HSE06 on r2SCAN geometries gives an O atom (bonded to 1 In, 1 Ga and 2 Zn; 3.50 Å from the defect) at interstitial H (charge +1; as a hydroxyl; nearest metals Zn at 2.4 Å, Zn at 2.5 Å, In at 2.6 Å, Ga at 2.9 Å and In at 3.0 Å) in amorphous InGaZnO4 (cooled at 3 K/ps) (remark: such values missed their lab check; a learned potential made the glass; includes a lasting rearrangement of the glass) a quadrupole coupling C_Q of ¹⁷O of 4.16 MHz.